Computed values

With r²SCAN, we obtain for Mg_i in amorphous Zr$_{41}$Si$_{11}$N$_{48}$ (relaxed from the largest voids, mean over sites) (remark: a learned potential made the glass) a q$_{Bader}$(Mg) at the energy minimum of 1.61 e, a Bader volume of Mg at rest of 6.0 Å³, a m_Mg at the local minimum of 0 μ_B and a nearest-neighbour distance from Mg at its equilibrium position of 2.06 angstrom.

With RPBE//rev-vdW-DF2, we obtain for the reaction Cu(hfac)2(g) → Cu(s) + 11/2 C(s) + 5/2 CF4(g) + 2 CO2(g) + 2 HF(g) (hfac: hexafluoroacetylacetonate) (remark: this method missed its lab check, putting depositions too far uphill) a reaction energy from total electronic energies of -5.14 eV, a reaction free energy at 200 °C with each gas at 1 bar of -9.05 eV, a reaction free energy at 300 °C with each gas at 1 bar of -9.80 eV and a reaction free energy at 400 °C with each gas at 1 bar of -10.54 eV.

With HSE, we obtain for iridium replacing zinc (IrZn) in ZnMgSe$_2$ (space group P$\bar{4}$m2) (an ordered alloy) (remark: spin-orbit coupling matters here, and is left out; less sure for a partly filled d or f shell; the host's gap may be too narrow) a transition level ε(1+/0) measured from the VBM of 0.97 eV, a transition level ε(1+/0) measured down from the CBM of 1.97 eV, a transition level ε(0/1-) measured from the VBM of 2.41 eV and a transition level ε(0/1-) measured down from the CBM of 0.53 eV.

With ωB97M-V/C-PCM//B3LYP-D4, we obtain for aq. H$_2$O$_2$ oxidation of Zn(OH)(H$_2$O)$_2$-SeH (Zn-Se bond, ZnSe cluster model) (3 further explicit waters, etchant at 1 mol/L, multistep oxidation) (remark: this method missed its lab check; the change with temperature is unreliable; probably too high, as this functional overestimates saddles with a long O-O bond; the metal has fewer neighbors than in many solids, so may react far more easily than its film; the metal may hold too few waters; ωB97M-V's barriers on metals are below measured ones) a lg(k/s⁻¹) per bond from Eyring theory at 80 °C and c(etchant) = 1 mol/L of -5.0.

Calculations on an N vacancy near the interface of SiO2 on Si3N4 (model 2) (6.3 Å into the amorphous Si3N4 from interface 2, at a site bonded to 3 Si) with HSE (remark: one site in one model) yield a total spin magnetisation in charge state +1 of 0.00 μ_B and a shortest distance between Si atoms on opposite sides of the vacancy, charge state +1 of 2.49 angstrom.

With LAK on r2SCAN geometries, we obtain for an O atom (of a hydroxyl; neighbours Ga at 1.88 Å (which has 4 O), Zn at 2.02 Å (4 O); H at 0.980 Å; 0.98 Å from the defect) at interstitial H (charge +1; as a hydroxyl; nearest metals Ga at 2.4 Å, Zn at 2.4 Å, Ga at 2.6 Å, Ga at 3.1 Å and Ga at 3.3 Å) in amorphous Ga-Zn oxide (Ga:Zn = 2:1) (remark: such values missed their lab check; a learned potential made the glass) a ¹⁷O NMR quadrupolar coupling parameter C_Q of -5.99 MHz and an EFG asymmetry parameter η of 0.81.

With rev-vdW-DF2//r2SCAN+rVV10, we obtain for the etch step *OH + *OH → *O + H2O(g) (H2O forming from OH and a neighbouring OH; once the site has reacted with 2 HCl) on clean hexagonal La$_2$O$_3$(0001) (1.20 nm² cell) (remark: not checked against measurements; other bonds change too; the initial surface may have a lower form) a reaction energy E$_{rxn}$ with the separated products as the final state of 1.26 eV and a reaction energy to the adsorbed final state, before desorption of 0.60 eV.

Calculations on Al(CH3CH(CH2)CH3)I2 adsorbed on Al/Cu-terminated η2-CuAl(001) (axes b < c < a) with optB88-vdW//rev-vdW-DF2 (remark: the same calculation in rev-vdW-DF2 missed its lab check on binding energies) yield a ΔG$_{ads}$ (harmonic approximation, 200 °C, 10 Pa) of -1.17 eV, a ΔG$_{ads}$ (harmonic approximation, 300 °C, 10 Pa) of -0.88 eV and a ΔG$_{ads}$ (harmonic approximation, 400 °C, 10 Pa) of -0.60 eV.

Calculations on the gas-phase ligand exchange Ti(CH$_3$CH(CH$_3$)O)4 + Si$_2$H$_6$ → TiH(CH$_3$CH(CH$_3$)O)3 + CH$_3$CH(CH$_3$)OSiH$_2$SiH$_3$ with r2SCAN-D4//ωB97X-D3(BJ) (remark: not checked against measurements; the saddle lies below the separated products) yield an enthalpy of the singlet transition state relative to the separated reactants at 298 K of 43.8 kJ mol⁻¹.

Calculations on an H atom (neighbours Zn at 1.69 Å (which has 4 O), In at 1.78 Å (4 O); nearest O at 2.60 and 2.62 Å) at an O vacancy holding one H (charge 0; as H on metal; the missing O was bonded to 2 In, 1 Ga and 1 Zn; nearest metals In at 2.1 Å, Zn at 2.2 Å, In at 2.3 Å, Ga at 3.2 Å and Ga at 3.4 Å) in a-InGaZnO$_4$ obtained at a quenching rate of 270 K ps⁻¹ with r²SCAN (remark: not checked against measurements; a learned potential made the glass; it may ionize in a larger cell; this form is never the stable one in HSE06) yield a one-third of the trace of the ¹H hyperfine tensor of 54 MHz, a ¹H A-tensor principal value (smallest by absolute value) of 52.3 MHz, a principal hyperfine parameter A$_{ii}$ of ¹H (second largest in magnitude) of 52.4 MHz and a principal value of A(¹H) with the largest magnitude of 57.4 MHz.

With LC-ωPBE-D3(BJ)/SMD//B3LYP-D4, we obtain for the TiF$_3$-NHTi(OH)$_3$ + H$_2$O$_2$ reaction (aq, Ti–N cleavage, O–O retained, cluster model of oxidized Ti nitride surface) (3 further explicit waters, etchant at 1 mol/L, a path on which the metal first binds the new group) (remark: this method missed its lab check; the change with temperature is unreliable; the metal has fewer neighbors than in many solids, so may react far more easily than its film; the metal may hold too few waters; ωB97M-V's barriers on metals are below measured ones; forms with a further bridge, which can be much lower, were left out) a lg(k/s⁻¹) per bond from Eyring theory at 80 °C and c(etchant) = 1 mol/L of 8.9.

Calculations on the gas-phase ligand exchange RuH2Cl2 + SiH4 → RuH3Cl + SiH3Cl with PBE0-D3(BJ)//ωB97X-D3(BJ) (remark: not checked against measurements; a species has a lower, rearranged form; a species is a high-lying singlet, not what would really form) yield a ΔH of reaction at 298 K of 39.7 kJ mol⁻¹.